DFT results

Crystal  Symmetry  Theory  Remark  Energy relative to the composition-weighted average of Ga3BP4 and In3BP4 in their Pmm2 forms [meV atom⁻¹]
orthorhombic GaIn2BP4  Pmm2  r2SCAN+D3(BJ)  doubtful: it includes the strain energy of another functional's geometry  38.23